{"formula": "Cu substituting for Ni at the Σ3 (111)[1-10] symmetric tilt grain boundary in NiAl with the CsCl structure", "case": "one Ni atom replaced by solute per 0.57 nm² of GB, 1.2 Å from the boundary plane", "xc": "r²SCAN", "remark": "not checked against measurements", "segregation energy from a substitutional site in bulk NiAl (negative if bound) [eV]": -0.21}